Q: What does PET-OMAD-S (machine-learned potential) give for Zr₃Zn₂In (P4/mmm)?
A: The volume is 18.9 Å³ per atom.

Task: estimate the r2SCAN+rVV10 result for Hf2SnPtSe8 (P3m1).
Answer: volume 24.6 Å³ per atom

Q: What does PET-MAD-S 1.6 (machine-learned potential) give for Au2CdSnSeSTe2 (Cm)?
A: The volume is 29.1 Å³ per atom.

Task: estimate the DFT (LDA) result for ordered W₀.₇₅Mo₀.₂₅S₂ (Pmm2).
Answer: volume 17.2 Å³ per atom

Task: estimate the DFT-PBEsol result for Ca₂CdO₃ (Immm).
Answer: volume 14.1 Å³ per atom

Q: What does sX-LDA give for Be5Se2Te3 (I-4m2) (at 3 GPa)?
A: The volume is 18.7 Å³ per atom.

Q: What does SCAN+rVV10 give for TiSiC₂ (R3m) (-1% biaxial strain in the (0001) plane)?
A: The volume is 11.5 Å³ per atom.

Q: What does DFT-PBEsol give for W2TiSi2C5 (P3m1)?
A: The volume is 11.8 Å³ per atom.